Calculated properties

compound & case & theory & remark & result \\
\hline
gaseous CHF3 & name: trifluoromethane & PBE0-D3(BJ)//ωB97X-D3(BJ) & not checked against measurements; the ion is at best metastable & adiabatic electron affinity (the anion is in loosely held pieces) -0.86 eV; anion vertical detachment energy (the anion is in loosely held pieces) 3.39 eV \\
gaseous Se(vinyl)2 & name: divinylselenium & r²SCAN-D4//ωB97X-D3(BJ) & not checked against measurements; the ion is at best metastable & adiabatic electron affinity -0.47 eV; anion vertical detachment energy 1.10 eV \\
gaseous N2F4 & name: tetrafluorohydrazine & r²SCAN-D4//ωB97X-D3(BJ) & not checked against measurements & adiabatic electron affinity (the anion is in loosely held pieces) 2.66 eV; anion vertical detachment energy (the anion is in loosely held pieces) 5.10 eV \\
gaseous AlH2Me & name: dihydrido(methyl)aluminium & B2GP-PLYP-D3(BJ)//ωB97X-D3(BJ) & not checked against measurements & adiabatic electron affinity 0.09 eV; anion vertical detachment energy 0.75 eV \\
gaseous IrO(OH)2 & name: dihydroxooxoiridium & B2GP-PLYP-D3(BJ)//ωB97X-D3(BJ) & not checked against measurements; a ground state's spin is unsure & adiabatic electron affinity 1.72 eV; anion vertical detachment energy 2.89 eV \\
gaseous SiH3CHSiH2CH3 & - & ωB97M-V//ωB97X-D3(BJ) & not checked against measurements & adiabatic electron affinity 1.80 eV \\
gaseous NSi2H6 & name: disilylaminyl radical & r²SCAN-D4//ωB97X-D3(BJ) & this method's mean absolute error is over its lab check's limit & adiabatic electron affinity 2.85 eV \\
gaseous SiHCl2I & name: dichloroiodosilane & CCSD(T)//ωB97X-D3(BJ) & not checked against measurements & adiabatic electron affinity 0.88 eV; anion vertical detachment energy 2.53 eV \\
gaseous Zr(MeCp)2Me & name: methylbis(methylcyclopentadienyl)zirconium & r²SCAN-D4//ωB97X-D3(BJ) & not checked against measurements; a ground state's spin is unsure & adiabatic electron affinity 0.21 eV; anion vertical detachment energy 0.26 eV \\
gaseous WBr & name: tungsten monobromide & r²SCAN-D4//ωB97X-D3(BJ) & not checked against measurements; includes a large, rough spin-orbit shift; a ground state's spin is unsure & adiabatic electron affinity 1.34 eV; anion vertical detachment energy 1.41 eV \\
gaseous SiHClBr2 & name: dibromochlorosilane & ωB97M-V//ωB97X-D3(BJ) & not checked against measurements & adiabatic electron affinity 0.83 eV; anion vertical detachment energy 2.71 eV \\
gaseous SiMe2(CF3) & name: dimethyl(trifluoromethyl)silicon & PBE0-D3(BJ)//ωB97X-D3(BJ) & this method's mean absolute error is over its lab check's limit & adiabatic electron affinity 1.56 eV \\
gaseous SnH3(tBu) & name: (tert-butyl)trihydridotin & r²SCAN-D4//ωB97X-D3(BJ) & not checked against measurements; the ion is at best metastable & adiabatic electron affinity -0.18 eV; anion vertical detachment energy 0.96 eV \\
gaseous Zr(SMe)3 & name: tris(methanethiolato)zirconium & ωB97M-V//ωB97X-D3(BJ) & not checked against measurements & adiabatic electron affinity 0.99 eV \\
gaseous AlMe3(OH2) & name: aquatrimethylaluminium & B2GP-PLYP-D3(BJ)//ωB97X-D3(BJ) & not checked against measurements; more diffuse functions might bind the anion more & adiabatic electron affinity 0.19 eV; anion vertical detachment energy 0.25 eV \\
gaseous Al(NEtMe)3 & name: tris(ethylmethylamido)aluminium & B2GP-PLYP-D3(BJ)//ωB97X-D3(BJ) & not checked against measurements; the ion is at best metastable & adiabatic electron affinity -0.26 eV; anion vertical detachment energy 0.86 eV \\